Simulation summary

Within r2SCAN+rVV10, Cu2 Mg1 Te3 in P2₁/m, no. 11 is found to have a σ_abs/V for a small spherical nanoparticle in water at λ = 400–700 nm of 15 μm²/μm³ and a σ_abs/V for a small spherical nanoparticle in water at λ = 700–1350 nm of 1.4 μm²/μm³.
Within r²SCAN, Au1 Pd5 Zn6 in Cmmm, no. 65 is found to have a σ_abs/V for a small spherical nanoparticle in water at λ = 400–700 nm of 27 μm²/μm³ and a σ_abs/V for a small spherical nanoparticle in water at λ = 700–1350 nm of 4.3 μm²/μm³.
Within r²SCAN, Pt5 Sn1 Zn2 in Pbam, no. 55 is found to have a σ_abs/V for a small spherical nanoparticle in water at λ = 400–700 nm of 15 μm²/μm³ and a σ_abs/V for a small spherical nanoparticle in water at λ = 700–1350 nm of 2.3 μm²/μm³.
Within r²SCAN, D022 VNi3 in I4/mmm is found to have a σ_abs/V for a small spherical nanoparticle in water at λ = 400–700 nm of 6.3 μm²/μm³ and a σ_abs/V for a small spherical nanoparticle in water at λ = 700–1350 nm of 2.1 μm²/μm³.
Within r²SCAN, Y4CS3 in Cmmm is found to have a σ_abs/V for a small spherical nanoparticle in water at λ = 400–700 nm of 21 μm²/μm³ and a σ_abs/V for a small spherical nanoparticle in water at λ = 700–1350 nm of 21 μm²/μm³.
Within r²SCAN, Sc3HfP4 in Cmmm is found to have a σ_abs/V for a small spherical nanoparticle in water at λ = 400–700 nm of 12 μm²/μm³ and a σ_abs/V for a small spherical nanoparticle in water at λ = 700–1350 nm of 9.4 μm²/μm³.
Within r²SCAN, Al5 Ir6 Sc1 in Immm, no. 71 is found to have a σ_abs/V for a small spherical nanoparticle in water at λ = 400–700 nm of 13 μm²/μm³ and a σ_abs/V for a small spherical nanoparticle in water at λ = 700–1350 nm of 6.2 μm²/μm³.
Within r2SCAN+rVV10, Ca2 In1 O1 Sr1 in P4/mmm, no. 123 is found to have a σ_abs/V for a small spherical nanoparticle in water at λ = 400–700 nm of 16 μm²/μm³ and a σ_abs/V for a small spherical nanoparticle in water at λ = 700–1350 nm of 15 μm²/μm³.
Mg1 S6 Y5 in C2/m, no. 12 was studied in r²SCAN, where its σ_abs/V for a small spherical nanoparticle in water at λ = 400–700 nm equals 56 μm²/μm³ and its σ_abs/V for a small spherical nanoparticle in water at λ = 700–1350 nm equals 5.6 μm²/μm³.
Within r2SCAN+rVV10, In4As3Te in I-42m is found to have a σ_abs/V for a small spherical nanoparticle in water at λ = 400–700 nm of 4.7 μm²/μm³ and a σ_abs/V for a small spherical nanoparticle in water at λ = 700–1350 nm of 14 μm²/μm³.
Within r²SCAN, Ca2Rh3As2 in C2/m is found to have a σ_abs/V for a small spherical nanoparticle in water at λ = 400–700 nm of 20 μm²/μm³ and a σ_abs/V for a small spherical nanoparticle in water at λ = 700–1350 nm of 6.6 μm²/μm³.
Ir3 La1 P1 in I4mm, no. 107 was studied in r²SCAN, where its σ_abs/V for a small spherical nanoparticle in water at λ = 400–700 nm equals 13 μm²/μm³ and its σ_abs/V for a small spherical nanoparticle in water at λ = 700–1350 nm equals 3.5 μm²/μm³.